Computed values

gas-phase ligand exchange Nb((CH3)3CN)(N(CH3)2)3 + Al(CH3)2Cl → Nb((CH3)3CN)(N(CH3)2)2Cl + Al(N(CH3)2)(CH3)2 by ωB97X-D3(BJ) => reacting Nb-N bond length in reactant 1 2.00 angstrom, Mayer bond index for the Nb-N bond that reacts in the first reactant 0.85, q_Hirshfeld(Nb) in the first reactant 0.78 e, reacting Al-Cl bond distance in reactant 2 2.11 angstrom, Mayer bond order in reactant 2 of the Al–Cl bond involved in the reaction 1.14, charge on the aluminum centre in the second reactant by Hirshfeld partitioning 0.58 e
ZrO2 (polar orthorhombic Pca2₁) doped with Sr on 6.25% of the cation sublattice and charge-balanced by vacancies on 3.12% of O sites, (001) film under 0% biaxial strain, one quasirandom Zr30Sr2O62 supercell, lowest of the unconstrained polarization-reversal paths found, 32 f.u. reversed by r2SCAN+rVV10 (remark: not checked against measurements) => activation barrier for ferroelectric switching 23.8 meV per formula unit
(111)-oriented CaF2 surface, reaction Ca(PMe3)* + 2 F* → Ca vacancy + CaF2(PMe3)(g) at a top Ca atom (originally bonded to 7 F), in-plane supercell area: 1.52 nm2 by r2SCAN+rVV10 (remark: not checked against measurements) => energy required for desorption of the etch product 6.27 eV
the reactant complex of the gas-phase ligand exchange Ru(acac)2(CO)2 + BH3 → RuH(acac)(CO)2 + BH2OC(CH3)(CHC(CH3)(O)), singlet; acac: acetylacetonate by ωB97X-D3(BJ) => r(B–O) for the bond made in the reaction 1.64 angstrom, MBO(B–O) for the bond formed during the reaction 0.47